According to r2SCAN, HfZrSbP (P6_3mc) has a perceptual lightness L* of 72, an a* of -1, a b* (CIELAB color) of 1 and a colour coordinate C* (CIELAB) of 1.

At the r2SCAN level, Nb4GaC2S (P-6m2) shows a ΔHf of -0.77 eV/atom.

According to r2SCAN + spin-orbit coupling, K2Bi(CO3)(PO4) (P2_1/m) has a spin-orbit-induced spin splitting in the valence band of 0.00 meV, a valence-band spin-splitting strength αv of 0.00 eV Å, a spin splitting ΔCB of 0.00 meV and a CB spin-splitting coefficient α of 0.00 eV Å.

At the r2SCAN level, Ra2InTaO6 (Fm-3m) shows an electron band mass of 0.47 m0.

At the r2SCAN+rVV10 level, Rb2Hg2Bi (Immm) shows a Hg 5d partial density of states at the Fermi level per eV per Hg atom of 0.010, a Bi 6s partial density of states at the Fermi level per eV per Bi atom of 0.015 and a Bi 6p partial density of states at the Fermi level per eV per Bi atom of 0.77.

At the r2SCAN level, Rb2Ni2NpS4 (C2/m) shows a magnetic moment per atom of 0.11 μB/atom.

According to r2SCAN+rVV10, BH3Se (Pmc2_1) has a mean net atomic charge of B from Bader analysis of 1.62 e, a mean net atomic charge of H from Bader analysis of -0.44 e and a mean net atomic charge of Se from Bader analysis of -0.30 e.

At the r2SCAN level, WPd5Au4 (P4/mmm) shows a D(EF) of 0.48 per eV per atom.